Computed values

We ran transition-state theory on r2SCAN+rVV10 on the reaction [C8H11O2Si]* + Mo(CO)6 → [C8H11O2Si]Mo(CO)5* + CO at a full inhibitor layer of trimethoxy(phenyl)silane (bound by SiPh(OMe)3 + H* → SiC8H11O2* + CH4O; 2.1 per nm²) on amorphous SiO2 film surface with an areal OH density of 4.1/nm² (10 Pa gas pressure, 1.45 nm² cell) (remark: not checked against measurements; one patch of a glass that a learned potential made; the slab has a lower form; with estimated vibrations) and found that its Arrhenius activation energy of the reaction from the adsorbed state (250 °C) is 1.24 eV, its log10 of the prefactor of the reaction from the adsorbed state in s⁻¹ (250 °C) is 13.1, its log10 of the rate constant of the reaction from the adsorbed state in s⁻¹ (250 °C) is 1.1, its log10 of the reverse rate constant in s⁻¹ (250 °C) is 7.9, its Arrhenius activation energy of desorption of the gaseous product (250 °C) is 0.15 eV and its log10 of the prefactor of desorption of the gaseous product in s⁻¹ (250 °C) is 13.5.